crystal, space group, system, theory, remark, result
As2B3Sb, P3m1, "[0001] axis strained by -2.4%, remaining dimensions unchanged", MACE-MPA-0 (machine-learned potential), -, elastic strain energy 8.074 meV per atom; uniaxial stress σ (positive in tension) -7.186 GPa
antifluorite sodium sulfide, Fm-3m, "(001) biaxial strain, ε = +0.8%", PET-OMat-S (machine-learned potential), -, "elastic strain energy 0.548 meV per atom; average in-plane normal stress (+ tensile, − compressive) 0.466 GPa"
GaInN4Y2, P-42m, "+1.5% biaxial strain in (100), no Poisson relaxation", DFT-PBE, -, "elastic strain energy 5.406 meV per atom; average in-plane normal stress (+ tensile, − compressive) 3.564 GPa"
Ge2N2O, Imm2, "+3% uniaxial strain along [010], other dimensions held", PET-MAD-S 1.6 (machine-learned potential), -, elastic strain energy 6.876 meV per atom; uniaxial stress σ (positive in tension) 5.364 GPa
MoO12W3, P4/mmm, -2% uniaxial strain parallel to [001], SevenNet-l3i5 (machine-learned potential), -, elastic strain energy 10.88 meV per atom; uniaxial stress σ (positive in tension) -12.47 GPa
HfN7Ti6, C2/m, -2.4% uniaxial strain parallel to [001], SevenNet-0 (machine-learned potential), -, elastic strain energy 4.041 meV per atom; uniaxial stress σ (positive in tension) -5.384 GPa
Mg6S4SnTe3, Immm, "+1% biaxial strain in (001), no Poisson relaxation", PET-OMAD-S+D3(BJ) (machine-learned potential), -, "elastic strain energy 1.890 meV per atom; average in-plane normal stress (+ tensile, − compressive) 1.417 GPa"
K2NbO6Ta, P4mm, "(001) biaxial strain, ε = -1%", DFT (r2SCAN), -, "elastic strain energy 3.764 meV per atom; average in-plane normal stress (+ tensile, − compressive) -4.316 GPa"
Ga5AlN6, P31m, "+4.5% biaxial strain in the (0001) plane, other dimensions held", DFT-PBEsol, -, "elastic strain energy 60.27 meV per atom; average in-plane normal stress (+ tensile, − compressive) 17.45 GPa"
TaNb3AsP3, Pmm2, -1.5% uniaxial strain along [100], DFT-PBEsol, -, elastic strain energy 3.020 meV per atom; uniaxial stress σ (positive in tension) -3.832 GPa
AlV, P-6m2, "(0001) biaxial strain, ε = -0.75%", MACE-MPA-0 (machine-learned potential), -, "elastic strain energy 1.388 meV per atom; average in-plane normal stress (+ tensile, − compressive) -2.058 GPa"
GeO6SnZn2, R3, "(10-10) biaxial strain, ε = +0.8%", DFT-PBEsol, -, "elastic strain energy 1.177 meV per atom; average in-plane normal stress (+ tensile, − compressive) 2.541 GPa"
zinc selenide, -, "(001) biaxial strain, ε = -1%", Stillinger-Weber (force field), -, "elastic strain energy 1.292 meV per atom; average in-plane normal stress (+ tensile, − compressive) -0.911 GPa"
NbO6Sr2Ti, P4/mmm, "[110], [001] shear strain component = +1.5%", MACE-MPA-0 (machine-learned potential), -, elastic strain energy 0.696 meV per atom; shear stress component 1.144 GPa
HfNbO6Pb2, P4/mmm, -1% uniaxial strain parallel to [001], MACE-MPA-0 (machine-learned potential), -, elastic strain energy 1.049 meV per atom; uniaxial stress σ (positive in tension) -2.409 GPa
layered hexagonal aluminum nitride, -, "(10-10) biaxial strain, ε = +0.75%", DFT (r2SCAN), -, "elastic strain energy 1.149 meV per atom; average in-plane normal stress (+ tensile, − compressive) 2.497 GPa"
GeSi, Pmna, "[100], [010] shear strain component = +3%", PW91, -, elastic strain energy 2.563 meV per atom; shear stress component 1.238 GPa
Ge3O8Si, R-3, "(10-10) biaxial strain, ε = -3%", DFT (LDA), -, "elastic strain energy 31.60 meV per atom; average in-plane normal stress (+ tensile, − compressive) -21.65 GPa"
Ni2Cu3, C2/m, +2% biaxial strain in the (001) plane, EAM (force field), -, "elastic strain energy 5.567 meV per atom; average in-plane normal stress (+ tensile, − compressive) 3.615 GPa"
KRb3Ni2O4, Amm2, +1.2% biaxial strain in the (001) plane, SevenNet-l3i5 (machine-learned potential), -, "elastic strain energy 0.888 meV per atom; average in-plane normal stress (+ tensile, − compressive) 0.506 GPa"
GeC5Si2, Cm, +2% uniaxial strain along [100], MACE-MPA-0 (machine-learned potential), -, elastic strain energy 5.474 meV per atom; uniaxial stress σ (positive in tension) 8.928 GPa
orthorhombic niobium oxyphosphate, Pnma, "[100] axis strained by +2%, remaining dimensions unchanged", DFT-PBEsol, -, elastic strain energy 4.227 meV per atom; uniaxial stress σ (positive in tension) 5.056 GPa
SnSSe, C2/m, -1% uniaxial strain along [010], r²SCAN+rVV10, doubtful: it includes the strain energy of another functional's geometry, elastic strain energy 0.303 meV per atom
stishovite (SiO2), P42/mnm, +2.4% shear strain between [001] and [100], CHGNet 0.3.0 (machine-learned potential), -, elastic strain energy 2.780 meV per atom; shear stress component 4.519 GPa
bismuth tellurochloride, P63mc, "+1.6% biaxial strain in (0001), no Poisson relaxation", r²SCAN+D3(BJ), -, "elastic strain energy 2.740 meV per atom; average in-plane normal stress (+ tensile, − compressive) 1.101 GPa"
cristobalite-type boron arsenate, I-4, "(001) biaxial strain, ε = +1.5%", optB86b-vdW, -, "elastic strain energy 0.673 meV per atom; average in-plane normal stress (+ tensile, − compressive) 0.924 GPa"
N3Sc2Y, C2/m, -0.75% uniaxial strain parallel to [010], PET-OMat-S (machine-learned potential), -, elastic strain energy 0.738 meV per atom; uniaxial stress σ (positive in tension) -2.473 GPa
As3CoHf3Ru2, Amm2, "(001) biaxial strain, ε = +1.5%", MACE-MPA-0 (machine-learned potential), -, "elastic strain energy 6.867 meV per atom; average in-plane normal stress (+ tensile, − compressive) 4.505 GPa"
MnFeNi6, P4/mmm, -1.2% biaxial strain in the (110) plane, MEAM (force field), -, "elastic strain energy 3.449 meV per atom; average in-plane normal stress (+ tensile, − compressive) -4.134 GPa"
CuO2Sn, P4mm, -3% uniaxial strain parallel to [100], PBE+D3(BJ), doubtful, elastic strain energy 5.864 meV per atom
ZrO2, P42/nmc, +1.5% uniaxial strain along [110], rigid-ion Morse (force field), doubtful, elastic strain energy 4.815 meV per atom; uniaxial stress σ (positive in tension) 9.297 GPa
yttrium scandate, P63/mmc, "[1-100] axis strained by +1.6%, remaining dimensions unchanged", MACE-MPA-0 (machine-learned potential), -, elastic strain energy 2.408 meV per atom; uniaxial stress σ (positive in tension) 3.467 GPa